First-principles data

SrSi2O5 (Cmce); r2SCAN meta-GGA; average on-site force constant of Sr: 124 N/m; average on-site force constant of Si: 590 N/m; average on-site force constant of O: 320 N/m
ZrMoP (P-62m); r2SCAN meta-GGA; root-mean-square displacement of Zr along one axis at 0 K: 0.033 Å; root-mean-square displacement of Mo along one axis at 0 K: 0.031 Å; root-mean-square displacement of P along one axis at 0 K: 0.043 Å
AuAlCr4S8 (No. 216), absolute temperature 300 K; r2SCAN meta-GGA; lattice contribution to the thermal conductivity: 3.6 W/m-K; k_L (no isotope scattering): 3.7 W/m-K; κ_lat (grain size 100 nm): 2.3 W/m-K; thermal diffusivity α (lattice only): 1.8 mm²/s; constant-volume heat capacity: 1.99 MJ/(m³ K); heat-capacity-weighted anharmonic phonon linewidth as a percentage of frequency: 1.1
BaAgGaF6 (No. 149), hole carriers; HSE06 with spin–orbit coupling (remark: The holes are so heavy that they may hop rather than move in bands, which the calculation assumes); Seebeck coefficient at 600 K and a carrier concentration of 1e+18 cm⁻³: 866 uV/K; Seebeck coefficient at 600 K and a carrier concentration of 1e+19 cm⁻³: 667 uV/K; Seebeck coefficient at 600 K and a carrier concentration of 1e+20 cm⁻³: 469 uV/K; Seebeck coefficient at 600 K and a carrier concentration of 1e+21 cm⁻³: 269 uV/K
colquiriite-type lithium strontium hexafluoroaluminate; r2SCAN meta-GGA; √⟨u_c²⟩ of Li at 298 K: 0.139 Å; root-mean-square displacement of lithium perpendicular to the c axis at 298 K: 0.116 Å; √⟨u_c²⟩ of Sr at 298 K: 0.081 Å; root-mean-square displacement of strontium perpendicular to the c axis at 298 K: 0.106 Å; √⟨u_c²⟩ of Al at 298 K: 0.096 Å; root-mean-square displacement of aluminum perpendicular to the c axis at 298 K: 0.088 Å
MgZr2O5 (Cmcm); r2SCAN meta-GGA; electron Fröhlich coupling constant: 3.56; polaron binding energy E_pol (electron): 306 meV; polaron-renormalized electron effective mass: 4.9 m₀; Frohlich coupling strength for holes: 3.95; polaronic binding energy of a hole: 350 meV; averaged LO-phonon energy E_LO: 82 meV
Ba4AgCuO6 (Cmcm); r2SCAN meta-GGA; average on-site force constant of Ag: 156 N/m; average on-site force constant of Ba: 103 N/m; average on-site force constant of Cu: 362 N/m; average on-site force constant of O: 119 N/m
Ge2Te2Se (No. 36); r2SCAN+rVV10; Fermi-level density of states g(E_F) in the presence of SOC: 0.45 per eV per atom